First-principles data

When the reaction RuCp2 → Ru(C5H5)* + C5H5* (RuCp2 = bis(cyclopentadienyl)ruthenium) on bare a-HfO₂ (1.19 nm² cell) is calculated with rev-vdW-DF2//r2SCAN+rVV10 (remark: not checked against measurements; one patch of a glass that a learned potential made), the ΔE_rxn (separated reactants → adsorbed products) is -0.47 eV.
We ran r2SCAN+rVV10 on the reaction Ru(tmm)(CO)3 → C7H5O3Ru* + H* (by C-H scission, on the surface's metal atoms; Ru(tmm)(CO)3 = tricarbonyl(trimethylenemethane)ruthenium) at a full inhibitor layer of aniline (bound by aniline → C6H6N* + ½ H2; 4.0 per nm²) on Ru(0001)-(2×2)-O (0.25 ML, hcp sites) (1.76 nm² cell) (remark: not checked against measurements; includes a rearrangement of the surface; the inhibitors move aside, over an unknown barrier) and found that its ΔE_rxn (separated reactants → adsorbed products) is 1.42 eV.
When the reaction [C3H4F3S]* + HfCl4 → Cl* + [C3H4F3S]HfCl3 at a full inhibitor layer of CF3C2H4SH (bound by CF3C2H4SH → C3H4SF3* + ½ H2; 6.1 per nm²), less one molecule per cell, on bare (110) face of tungsten (1.48 nm² cell) is calculated with r2SCAN+rVV10 (remark: not checked against measurements; the reference layer relaxed to a lower form), the ΔE_rxn (separated reactants → adsorbed products) is 0.01 eV and the reaction energy including product desorption, relative to the separated reactants is 1.65 eV.
When the reaction [C4H9O3P]H* + Hf(NMe2)4 → [C4H9O3P]Hf(NMe2)3* + HNMe2 (Hf(NMe2)4 = tetrakis(dimethylamido)hafnium) at a full inhibitor layer of butylphosphonic acid (bound by BuPO3H2 + OH* → PC4H10O3* + H2O; 1.4 per nm²) on W native oxide, modeled as a-WO₃ with 4.1 OH/nm² (1.46 nm² cell) is calculated with optB88-vdW//r2SCAN+rVV10 (remark: not checked against measurements; may be too low, as electrons probably enter the slab's coarsely sampled conduction band; one patch of a glass that a learned potential made), the ΔE_rxn (separated reactants → adsorbed products) is -2.43 eV and the reaction energy including product desorption, relative to the separated reactants is -1.69 eV.
When the reaction Ge-H* + SnCl4 → Ge-SnCl3* + HCl on H-capped germanium (100)-(2×1) surface, one H on each atom of the dimers (1.28 nm² cell) is calculated with optB88-vdW//r2SCAN+rVV10 (remark: not checked against measurements), the ΔE_rxn (separated reactants → adsorbed products) is -0.98 eV and the energy of desorption of the volatile product is 0.24 eV.
When the reaction Si-H* + GeCl4 → Si-GeCl3* + HCl on H–Si(110) (every top-layer Si singly H-terminated) (1.25 nm² cell) is calculated with HSE06-D3(BJ)//r2SCAN+rVV10 (remark: not checked against measurements), the ΔE_rxn (separated reactants → adsorbed products) is -0.46 eV, the reaction energy including product desorption, relative to the separated reactants is -0.19 eV and the energy of desorption of the volatile product is 0.26 eV.
When the reaction MoCl5 → MoCl4* + Cl* at a full inhibitor layer of phenylphosphonic acid (bound by PhPO3H2 → PC6H6O3* + ½ H2; 4.5 per nm²), less one molecule per cell, on bare TiN(100) (1.78 nm² cell) is calculated with optB88-vdW//r2SCAN+rVV10 (remark: not checked against measurements; a product has no bond to the surface, and might desorb), the ΔE_rxn (separated reactants → adsorbed products) is -2.26 eV.
When the reaction [C6H6N]* + HfCl4 → Cl* + [C6H6N]HfCl3 at a full inhibitor layer of aniline (bound by aniline + OH* → C6H6N* + H2O; 3.3 per nm²), less one molecule per cell, on hydroxylated hexagonal La₂O₃(0001) (10.0 OH/nm²) (1.20 nm² cell) is calculated with r2SCAN+rVV10 (remark: not checked against measurements; in the adsorbed product the ligand only bridges to the surface; the slab has a lower form; the surface has many forms, and lower ones may exist), the ΔE_rxn (separated reactants → adsorbed products) is -1.60 eV.
We ran rev-vdW-DF2//r2SCAN+rVV10 on the reaction Ru(tmm)(CO)3 → Ru(tmm)(CO)2* + CO (Ru(tmm)(CO)3 = tricarbonyl(trimethylenemethane)ruthenium) at a full inhibitor layer of butanethiol (bound by BuSH → C4H9S* + H*; 0.7 per nm²) on dried amorphous SiO₂ surface exposing strained Si sites (free OH density 1.4 nm⁻²) (1.45 nm² cell) (remark: not checked against measurements; one patch of a glass that a learned potential made; the slab has a lower form) and found that its ΔE_rxn (separated reactants → adsorbed products) is 0.97 eV and its reaction energy including product desorption, relative to the separated reactants is 1.15 eV.
We ran r2SCAN+rVV10 on the reaction O-H* + MoO2Cl2 → O-MoOCl2(OH)* on hydroxylated rutile SnO₂(110) with terminal and bridging OH at 4.7 and 4.7 per nm² respectively (1.29 nm² cell) (remark: not checked against measurements; other bonds change too; sensitive to the slab's thickness; the product is barely a minimum) and found that its ΔE_rxn (separated reactants → adsorbed products) is -0.82 eV.
When the reaction C10H23OSi* + H2 → C10H24OSi + H* at a full inhibitor layer of (dimethylamino)dimethyl(octyl)silane (bound by SiMe2(nOct)(NMe2) + H* → SiC10H23* + C2H7N; 2.7 per nm²) on a-Al₂O₃ with an OH site density of 7.2 sites/nm² (1.11 nm² cell) is calculated with optB88-vdW//r2SCAN+rVV10 (remark: r2SCAN+rVV10 missed its lab check on layers' densities and losses; one patch of a glass that a learned potential made; the slab has a lower form), the ΔE_rxn (separated reactants → adsorbed products) is 1.58 eV, the reaction energy including product desorption, relative to the separated reactants is 3.04 eV and the energy of desorption of the volatile product is 1.46 eV.
We ran r2SCAN+rVV10 on the reaction O-H* + MoO2(acac)2 → O-MoO(OH)(acac)2* (MoO2(acac)2 = bis(acetylacetonato)dioxomolybdenum) on Cu₂O(100) model of the Cu native oxide, with 5.6 bridging OH sites per nm² (1.43 nm² cell) (remark: not checked against measurements) and found that its ΔEr for forming the adsorbed products from the non-interacting reactants, with the surface annealed is -1.53 eV.
We ran HSE06-D3(BJ)//r2SCAN+rVV10 on the reaction Mo(C6H6)* + H2 → MoH(C6H6)* + H* (with that H on an atom that held the fragment) on Mo(C₆H₆)* on a-TiO₂ (4.1 OH/nm², formed via Mo(C₆H₆)₂ → Mo(C₆H₆)* + C₆H₆) (1.46 nm² cell) (remark: not checked against measurements; its electronic state is in doubt; one patch of a glass that a learned potential made; the precursor's own reaction is doubtful; the reference surface relaxed to a lower form) and found that its ΔE_rxn (separated reactants → adsorbed products) is 0.52 eV.
We ran optB88-vdW//r2SCAN+rVV10 on the reaction O-H* + Ru(EtCp)2 → O-Ru(EtCp)* + EtCpH (Ru(EtCp)2 = bis(ethylcyclopentadienyl)ruthenium) at a full inhibitor layer of acetic acid (bound by AcOH + OH* → C2H3O2* + H2O; 4.1 per nm²), less one molecule per cell, on amorphous MoO3 with 4.1 OH per nm² (a model of molybdenum's native oxide) (1.46 nm² cell) (remark: not checked against measurements; a structure isn't fully relaxed; one patch of a glass that a learned potential made; the reference layer relaxed to a lower form) and found that its ΔE_rxn (separated reactants → adsorbed products) is -0.40 eV and its reaction energy including product desorption, relative to the separated reactants is 1.23 eV.
When the reaction N-H* + RuCp2 → N-Ru(C5H5)* + CpH (RuCp2 = bis(cyclopentadienyl)ruthenium) on β-Si₃N₄(0001) (surface groups per nm²: 6.0 Si-H, 6.0 NH) (1.50 nm² cell) is calculated with optB88-vdW//r2SCAN+rVV10 (remark: not checked against measurements; other bonds change too; the gaseous product is hardly bound there), the ΔE_rxn (separated reactants → adsorbed products) is 2.03 eV.
When the reaction MoF6 → MoF5* + F* on unpassivated (010)-oriented NiSi (Pnma axes, with b the smallest lattice constant) (1.13 nm² cell) is calculated with optB88-vdW//r2SCAN+rVV10 (remark: not checked against measurements; the slab has a lower form), the ΔE_rxn (separated reactants → adsorbed products) is -2.49 eV.
When the reaction HfCl4 → HfCl3* + Cl* at a full inhibitor layer of 1,2-ethanedithiol (bound by ethanedithiol → C2H5S2* + ½ H2; 6.1 per nm²), less one molecule per cell, on bare (111) face of copper (1.48 nm² cell) is calculated with r2SCAN+rVV10 (remark: not checked against measurements; a surface atom is drawn up, over an unknown barrier; the reference layer relaxed to a lower form), the ΔE_rxn (separated reactants → adsorbed products) is 0.71 eV.
When the reaction Ru(EtCp)2 → Ru(EtCp)* + EtCp* (Ru(EtCp)2 = bis(ethylcyclopentadienyl)ruthenium) on (2×1) oxygen-covered Mo(110) surface (½ ML in threefold sites) (1.12 nm² cell) is calculated with r2SCAN+rVV10 (remark: not checked against measurements), the ΔEr for forming the adsorbed products from the non-interacting reactants, with the surface annealed is -0.83 eV.
When the reaction Ru(tmm)(CO)3 → Ru(tmm)(CO)2* + CO* (Ru(tmm)(CO)3 = tricarbonyl(trimethylenemethane)ruthenium) at a full inhibitor layer of (dimethylamino)trimethylsilane (bound by SiMe3(NMe2) → SiC5H14N* + ½ H2; 1.9 per nm²) on bare (111) face of iridium (1.59 nm² cell) is calculated with rev-vdW-DF2//r2SCAN+rVV10 (remark: not checked against measurements; the inhibitors move aside, over an unknown barrier), the ΔE_rxn (separated reactants → adsorbed products) is -0.83 eV.
We ran rev-vdW-DF2//r2SCAN+rVV10 on the reaction Ru(tmm)(CO)3 → Ru(tmm)(CO)2* + CO (Ru(tmm)(CO)3 = tricarbonyl(trimethylenemethane)ruthenium) at a full inhibitor layer of 3-hexyne (bound by hexyne + H* → C6H11*; 2.8 per nm²), less one molecule per cell, on wurtzite CoO(0001) with 5.7 bridging OH per nm² (a model of cobalt's native oxide) (1.40 nm² cell) (remark: not checked against measurements; this method nearly closes the oxide's gap) and found that its ΔE_rxn (separated reactants → adsorbed products) is 0.63 eV and its reaction energy including product desorption, relative to the separated reactants is 0.62 eV.
When the reaction CoCp(CO)2 → Co(CO)2* + C5H5* (CoCp(CO)2 = dicarbonyl(cyclopentadienyl)cobalt) on bare Co(0001) (0.84 nm² cell) is calculated with r2SCAN+rVV10 (remark: not checked against measurements; a structure isn't fully relaxed; other bonds change too), the ΔE_rxn (separated reactants → adsorbed products) is -2.86 eV.
We ran r2SCAN+rVV10 on the reaction O-H* + Ru(dmbd)(CO)3 → O-Ru(CO)3(dmbd·H)* (Ru(dmbd)(CO)3 = tricarbonyl(2,3-dimethylbutadiene)ruthenium) on amorphous Si₂N₂O slab bearing NH₂ (1.7 nm⁻²), OH (3.4 nm⁻²) and NH (3.4 nm⁻²) (1.18 nm² cell) (remark: not checked against measurements; its edge-sharing tetrahedra may be unusually reactive; one patch of a glass that a learned potential made; the slab has a lower form) and found that its ΔEr for forming the adsorbed products from the non-interacting reactants, with the surface annealed is -0.34 eV.
When the reaction O-H* + Hf(NMe2)4 → O-Hf(NMe2)3* + HNMe2 (Hf(NMe2)4 = tetrakis(dimethylamido)hafnium) on Si0.5Ge0.5(100), with OH on each dimer's Si and H on its Ge, on alternate sides of the row (1.22 nm² cell) is calculated with ωB97M-V//r2SCAN+rVV10 (remark: not checked against measurements; one random arrangement of the alloy), the ΔE_rxn (separated reactants → adsorbed products) is -2.45 eV, the reaction energy including product desorption, relative to the separated reactants is -1.56 eV and the energy of desorption of the volatile product is 0.89 eV.
When the reaction Ru(chd)(CO)2* + H2 → Ru(chd)(CO)2(H2) (which leaves the surface) on AlN(0001), with NH2 on three in four of the top Al atoms and NH3 on the rest, carrying the product of Ru(chd)(CO)3 → Ru(chd)(CO)2* + CO (1.00 nm² cell) is calculated with optB88-vdW//r2SCAN+rVV10 (remark: not checked against measurements; the polar slab has an unscreened field; the surface rearranged as it relaxed), the reaction energy including product desorption, relative to the separated reactants is -0.25 eV.
We ran rev-vdW-DF2//r2SCAN+rVV10 on the reaction O-H* + Ru(EtCp)2 → O-Ru(EtCp)* + EtCpH (Ru(EtCp)2 = bis(ethylcyclopentadienyl)ruthenium) at a full inhibitor layer of acetylacetone (enol) (bound by Hacac + OH* → C5H7O2* + H2O; 2.5 per nm²), less one molecule per cell, on non-crystalline RuO₂ skin on Ru(0001) carrying 3.8 OH groups per nm² (native oxide of ruthenium, modelled) (1.57 nm² cell) (remark: not checked against measurements; its electronic state is in doubt; one patch of a glass that a learned potential made) and found that its ΔE_rxn (separated reactants → adsorbed products) is 0.62 eV and its reaction energy including product desorption, relative to the separated reactants is 0.97 eV.
When the reaction Ru(C5H5)(CO)2* + H2 → RuH(CO)2* + CpH on amorphous Ta₂O₅ (4.7 OH/nm²) after O-H* + RuCpEt(CO)2 → O-Ru(C₅H₅)(CO)₂* + C₂H₆ (1.27 nm² cell) is calculated with optB88-vdW//r2SCAN+rVV10 (remark: not checked against measurements; one patch of a glass that a learned potential made; the slab has a lower form), the reaction energy including product desorption, relative to the separated reactants is 1.11 eV.